Calculated properties

At the DFT (PBEsol) level, CsK3Ag4Ti2Te8 (space group Amm2) (remark: doubtful) shows an electron effective mass of 1.40 m_e.
At the TPSS level, Ti substituting for Sb (site 1 of 3) in a sheet of BiSb3Se6 (1 in 6) (remark: doubtful: the moment doesn't fit the electron count, so bands are partly filled on this k-mesh) shows a net spin moment of the cell of 0.893 μB and a largest spin moment on one atom of 0.799 μB.